First-principles data

Q: What does SevenNet-0 (machine-learned potential) give for SnZrSiGeO8 (I-4m2)?
A: The elastic constant C44 is 69.24 GPa, the highest zone-centre vibration of the computed cell is 924.0 cm⁻¹, the energy of mixing from Sn2SiGeO8 and Zr2SiGeO8 in the I-4m2 structure is 8.067 meV/atom, the Poisson's ratio (Hill average) is 0.314, the longitudinal speed of sound in a polycrystal is 7.510 km/s and the transverse speed of sound in a polycrystal is 3.910 km/s.

Task: estimate the r2SCAN result for P substituting for S (site 6 of 7) in GeSb4S7 (P21/m) (1 out of 28) (remark: doubtful).
Answer: net spin moment of the cell 0.971 μB

Q: What does r2SCAN give for a neutral H interstitial in Ti3TaAl4 (C2/m) (32-atom cell)?
A: The largest shift of a host atom is 0.065 Å.

Q: What does PBEsol give for Ir3Se2Te4 (110) (C2/m) (film thickness 7.7 Å)?
A: The density of states within about 0.2 eV of the Fermi level is 0.560 states/eV per atom.

Task: estimate the LDA result for the (110) surface of Pd8SbSe2 (C2/m) (7.7 Å film) (remark: doubtful: it includes the strain energy of another functional's geometry).
Answer: surface energy 1.53 J/m²

Q: What does SG4 give for neutral antisite Sn on the Nb sublattice (site 2 of 2) in Nb2ZrSnS8 (P2/m) (24-site supercell, all Δμ = 0 relative to the elemental phases) (remark: doubtful: it includes the strain energy of another functional's geometry)?
A: The formation energy is 1.79 eV.

Q: What does PBEsol+DMFT give for Fe11Si5 (Pm-3m)?
A: The largest lasting moment of a d shell in the paramagnet is 2.348 μB and the largest instantaneous moment of a d shell is 2.610 μB.

Q: What does LDA give for vanadium substituting for Co in AlFeCo2 (Fm-3m) (1 out of 16) (remark: doubtful: it includes the strain energy of another functional's geometry)?
A: The substitution energy is 0.59 eV.

Task: estimate the r2SCAN result for a (100) film of CuHfSc (approximately 8 Å thick, with Li on the outermost Cu sites).
Answer: density of states within about 0.2 eV of the Fermi level 0.924 states/eV per atom, spin polarisation near the Fermi level 17.34 % and largest spin moment on one atom 0.277 μB

Q: What does r2SCAN+D3(BJ) give for a sheet of Y2GeCl2 (R-3m) (1 monolayer)?
A: The computed smallest direct gap is 0.817 eV.

Q: What does PBEsol give for a neutral missing S atom (site 3 of 5) in a sheet of TiHf2S5Se (simulation box of 27 atoms) (remark: doubtful: the moment doesn't fit the electron count, so bands are partly filled on this k-mesh)?
A: The computed widest gap near the Fermi level is 0.843 eV and the computed gap between filled and empty levels is 0.000 eV.

Task: estimate the r2SCAN result for ordered V2In0.5Ga0.5C (11-20) (P-6m2) (film thickness 5.9 Å).
Answer: work function 3.95 eV

Task: estimate the r2SCAN+D3(BJ)+SOC result for Nb2TiN3 (11-20) (P-6m2) (film thickness 8.7 Å) (remark: doubtful: it includes the strain energy of another functional's geometry).
Answer: surface energy 3.42 J/m²

Q: What does PBEsol give for K3Sb2 (C2/c)?
A: The elastic Debye temperature is 150.3 K.

Task: estimate the BEEF-vdW result for Lu substituting for Sn in A15 SnTa3 (1 out of 8).
Answer: substitution energy 1.36 eV

Q: What does PBEsol give for Ni substituting for Co (site 1 of 5) in Fe3Co5 (P4mm) (1 in 20)?
A: The substitution energy is 0.12 eV.